hybrid DFT (HSE06) predicts that Nb_Mo (site 2 of 4) in Mo₃Ta₂ in P4/mmm (x_Nb = 8.33%) has a DOS within ~0.4 eV of E_F of 0.573 states/eV per atom.

r2SCAN+SOC gives neutral V_Sr in AlZn₂SrSi in I4mm (25-atom host supercell) a DOS within ~0.4 eV of E_F of 0.277 states/eV per atom.

DFT (r2SCAN) predicts that neutral V_Se (next to 3 Li, 2 Mn and 1 Sc) in MnScLi₂Se₄ in P2/m (32-atom host supercell) has a DOS within ~0.4 eV of E_F of 0.144 states/eV per atom, a spin polarization around the Fermi energy of 99.37 %, a total spin magnetic moment of the cell of 18 Bohr magnetons and a largest on-site spin moment of 4.442 Bohr magnetons.

hybrid DFT (HSE06) gives Mn substituting for Ni in HfZrNi2Ge4 in P4mm (1 in 8) a DOS within ~0.4 eV of E_F of 0.404 states/eV per atom.

r2SCAN+rVV10 predicts that Cu3NiAl6 in Amm2 has a DOS within ~0.4 eV of E_F of 0.359 states/eV per atom.

optB88-vdW predicts that Pt₈Ba₂As in Cm has a DOS within ~0.4 eV of E_F of 0.530 states/eV per atom.

rVV10 predicts that a neutral Sb-on-Te antisite (next to 3 Sb and 3 Sn) in SnSbTe3 in P-1 (30-atom cell) has a DOS within ~0.4 eV of E_F of 0.519 states/eV per atom.

r2SCAN+D3(BJ) predicts that Hf4PtSe6Te4 in P3m1 has a DOS within ~0.4 eV of E_F of 0.154 states/eV per atom.

DFT-PBEsol gives VIn15 in Fmm2 (middle pair) a DOS within ~0.4 eV of E_F of 0.527 states/eV per atom, a spin polarization around the Fermi energy of 11.04 %, a total spin magnetic moment of the cell of 5.383 Bohr magnetons and a largest on-site spin moment of 2.521 Bohr magnetons.

r2SCAN+SOC predicts that Al_Si (site 1 of 2) in MoTa₂Si₂C₅ in P3m1 (1/8 substitution) has a DOS within ~0.4 eV of E_F of 0.379 states/eV per atom.

GAM predicts that HgIn₄Te₃ in P2/c has a DOS within ~0.4 eV of E_F of 0.377 states/eV per atom.

DFT (r2SCAN) predicts that Co_Pd in AgPdSrGe₂ in I4̄m2 (1/5 substitution) has a DOS within ~0.4 eV of E_F of 0.430 states/eV per atom, a spin polarization around the Fermi energy of -4.50 %, a total spin magnetic moment of the cell of 1.793 Bohr magnetons and a largest on-site spin moment of 1.882 Bohr magnetons.

DFT (r2SCAN) gives a neutral Pd-on-Au antisite in Pd5AuIn4 in P4/mmm (40-atom cell) a DOS within ~0.4 eV of E_F of 0.318 states/eV per atom.

DFT (LDA) gives Ag_Ni in Zn₃Ni₂Sr in P6/mmm (1/12 substitution) a DOS within ~0.4 eV of E_F of 0.512 states/eV per atom.

DFT-PBEsol gives Pt₄V₃Ta in Fmm2 a DOS within ~0.4 eV of E_F of 0.928 states/eV per atom and an energy of mixing ΔE_mix (reference states: VPt and TaPt, both in space group Pmma) of 5.411 meV per atom.

hybrid DFT (HSE06) gives Ti4AuGaC2 in P-6m2 a DOS within ~0.4 eV of E_F of 0.425 states/eV per atom.